Within r²SCAN, ZnIn2SnO6 (space group R3) is found to have a lowest q = 0 optical phonon frequency ν_opt (minus sign if imaginary) of 113.3 1/cm, an ε∞ (isotropic average) of 4.367 and a long-wavelength index of refraction (isotropic average) of 2.090.

Sr3Bi2Se6 (space group #166) (-0.5% uniaxial strain along [1-100]) was studied in rVV10, where its lowest q = 0 optical phonon frequency ν_opt (minus sign if imaginary) equals 24.00 1/cm.

YMoGe (space group #129) was studied in HISS (remark: doubtful), where its lowest q = 0 optical phonon frequency ν_opt (minus sign if imaginary) equals 115.4 1/cm.

β1-Cu3Al (space group #225) (+1.5% uniaxial strain along [111]) was studied in BLYP, where its lowest q = 0 optical phonon frequency ν_opt (minus sign if imaginary) equals 123.6 1/cm.

Sn3PbSi2 (space group #44) was studied in PET-OMAD-S (machine-learned potential), where its lowest q = 0 optical phonon frequency ν_opt (minus sign if imaginary) equals 34.08 1/cm.

SnCl3 (space group #12) was studied in HSE06+D3, where its lowest q = 0 optical phonon frequency ν_opt (minus sign if imaginary) equals 16.35 1/cm.

Within GGA-PBEsol, K2BiOF5 (space group #107) is found to have a lowest q = 0 optical phonon frequency ν_opt (minus sign if imaginary) of -42.27 1/cm, an ε∞ (isotropic average) of 2.232 and a long-wavelength index of refraction (isotropic average) of 1.494.

Within HSE06, MgSc2Ni (space group #123) is found to have a lowest q = 0 optical phonon frequency ν_opt (minus sign if imaginary) of 131.4 1/cm.

Within r²SCAN, Pt2Co3 (space group #166) (on the lattice of Pt2Cu3) is found to have a lowest q = 0 optical phonon frequency ν_opt (minus sign if imaginary) of -69.61 1/cm.

In2GaSb3 (space group I-4m2) was studied in PET-OMat-S (machine-learned potential), where its lowest q = 0 optical phonon frequency ν_opt (minus sign if imaginary) equals 35.87 1/cm, its lattice thermal conductivity at 300 K, averaged over x, y and z equals 8.013 W/m-K, its phonon thermal conductivity κph in the plane normal to c at 300 K equals 8.697 W/m-K, its c-axis lattice thermal conductivity at 300 K equals 6.643 W/m-K and its mean κ_lat of the monoisotopic crystal at T = 300 K equals 8.058 W/m-K.

NaK2P (space group #225) was studied in BEEF-vdW, where its lowest q = 0 optical phonon frequency ν_opt (minus sign if imaginary) equals 74.61 1/cm.

CaGeN (space group #129) (+3% uniaxial strain along [001], other dimensions held) was studied in HSE06, where its lowest q = 0 optical phonon frequency ν_opt (minus sign if imaginary) equals 127.3 1/cm.

Within GGA-PBEsol, sodium yttrium oxide (space group #194) (+2% uniaxial strain along [11-20]) is found to have a lowest q = 0 optical phonon frequency ν_opt (minus sign if imaginary) of 30.89 1/cm, an ε∞ (isotropic average) of 3.631 and a long-wavelength index of refraction (isotropic average) of 1.905.

Within EAM (force field), PdCu2 (space group #12) (at 8 GPa) is found to have a lowest q = 0 optical phonon frequency ν_opt (minus sign if imaginary) of 115.2 1/cm.

Within CHGNet 0.3.0 (machine-learned potential), MnCo2Al (space group Fm-3m) (+1.2% biaxial strain in the (111) plane) is found to have a lowest q = 0 optical phonon frequency ν_opt (minus sign if imaginary) of 159.8 1/cm.

Al3B2As5 (space group R3m) (-1.2% biaxial strain in the (10-10) plane) was studied in GGA-PBEsol, where its lowest q = 0 optical phonon frequency ν_opt (minus sign if imaginary) equals 45.51 1/cm.